DFT results

GGA-PBEsol gives the (11-20) surface plane of Hg4CdTe5 [R3m, No. 160] (4.6 Å film) an ionization potential of 5.07 eV.
GGA-PBEsol predicts that the (001) surface plane of B20 nickel monosilicide (8.9 Å film) has a ⟨d_NN⟩ of 2.309 Å, a film thickness measured between the outermost atomic centers of 7.637 Å and a minimum nearest-neighbour distance of 2.255 Å.